{"compound": "the aqueous cleavage of the Ge-Ge bond of Ge(GeH3)(OH)2-GeH3 (a cluster model of germanium) by OH⁻", "system": "4 further explicit waters, etchant at 1 mol/L, associative path", "method": "ωB97M-V/SMD//B3LYP-D4", "remark": "this method missed its lab check", "Gibbs energy change ΔG for forming the prereaction complex from the separated reactants at 25 °C [kJ/mol]": 5.5, "free energy of TS1 (Ge–O formation with H transfer) relative to the isolated reactants at 25 °C [kJ/mol]": 30.2, "free-energy difference at 25 °C (first intermediate, an adduct, minus separated reactants) [kJ/mol]": 25.5, "ΔG(separated reactants → TS2) for Ge–Ge bond cleavage at 25 °C [kJ/mol]": 54.3, "ΔG of the second intermediate vs. separated reactants (bond broken, new group bound to the center, 25 °C) [kJ/mol]": 44.1, "ΔG(TS3, H transfer) vs. separated reactants at 25 °C [kJ/mol]": 68.2}
{"compound": "V_O near the a-HfO₂/1L-MoS₂ interface", "system": "3.1 Å into the amorphous HfO2 from interface 1, total charge +2, reaction: among the atoms of H in the O vacancy + H on a nearby anion, a step that breaks O-H and forms Hf-H, O-H and O-H", "method": "r2SCAN+rVV10 + transition-state theory with a kT/h prefactor", "remark": "one path at one site in one model; a more direct path may be much lower; not checked against measurements", "log10 kf (kf in s⁻¹, ZPE-corrected) at 125 °C": -6.1, "log10 kf (kf in s⁻¹, ZPE-corrected) at 400 °C": 1.9, "log10(k_rev/s⁻¹) with zero-point energy correction at 125 °C": -2.4, "log10(k_rev/s⁻¹) with zero-point energy correction at 400 °C": 4.1}
{"compound": "bond-breaking step CH₃OH* → CH₃O* + hydrogen adatom on iridium (111) with a preadsorbed CH₂CHCH₂ density of 2.9 nm⁻²", "system": "1.03 nm² of surface per periodic cell", "method": "rev-vdW-DF2", "remark": "not checked against measurements", "ΔEr (each adsorbed species calculated separately) [eV]": -0.10}
{"compound": "unsupported 8-cation-layer (011) slab cleaved from ferroelectric o-Hf₀.₅Zr₀.₅O₂ (Pca21)", "system": "spontaneous polarization along c, Hf/Zr/Hf/Zr plane sequence, 2 H₂O/37 Å² adsorbed on each face, 1 H⁺/37 Å² shifted from the + face to the − face", "method": "one-shot HSE06 on r2SCAN+rVV10 orbitals and geometries", "remark": "not checked against measurements; the bare film is only metastable; sensitive to the arrangement of H", "ionization potential change ΔI compared with the bare slab (bulk valence band top to vacuum level, both faces averaged) [eV]": 0.53}
{"compound": "polar orthorhombic hafnium dioxide", "space_group": "Pca2₁, orthorhombic", "system": "C_O–Hᵢ, charge +3, at a 3-fold site of O, C1 symmetry, local vibrational mode: the highest of 5, mainly a stretch of C-H", "method": "r2SCAN", "KE(defect H)/KE(mode)": 0.93, "KE(defect C)/KE(mode)": 0.07}
{"compound": "Sn-N scission by HF at an oxidized Sn nitride surface (aqueous, cluster model SnF₃-NHSn(OH)₃)", "system": "3 additional explicit H₂O, etchant at 1 mol L⁻¹, path starting with binding of the new group at the metal center", "method": "LC-ωPBE-D3(BJ)/SMD//B3LYP-D4", "remark": "this method missed its lab check; no saddle was found, so a constrained structure stands in for it; includes the metal's uptake of water; the metal may hold too few waters; forms with a further bridge, which can be much lower, were left out", "ΔG‡(TS2) with respect to the separated reactants for Sn–N bond scission at 25 °C [kJ/mol]": -89.4}
{"compound": "the reaction CH3CH2CH2C* → CH3CH2CHC* + H* on Al/Cu-terminated η2-CuAl(001) (axes b < c < a)", "method": "rev-vdW-DF2", "stretched C-H bond length in the TS geometry (bond breaking) [angstrom]": 1.80, "absolute value of the transition-state imaginary frequency, frozen slab [cm⁻¹]": 657, "transition-state net Bader charge of the adsorbate [e]": -1.88, "zero-point energy contribution to the forward activation barrier [eV]": -0.16}
{"compound": "N vacancy with added O near the interface of Si₃N₄ on the polar faces of Al₀.₂₅Ga₀.₇₅N", "system": "depth 1.4 Å in Al₀.₂₅Ga₀.₇₅N from interface 1 between metal-polar (0001) Al₀.₂₅Ga₀.₇₅N and Si₃N₄", "method": "r2SCAN", "remark": "one site in one model; shallow levels aren't counted", "charge state stable throughout the band gap of Al₀.₂₅Ga₀.₇₅N [e]": 1}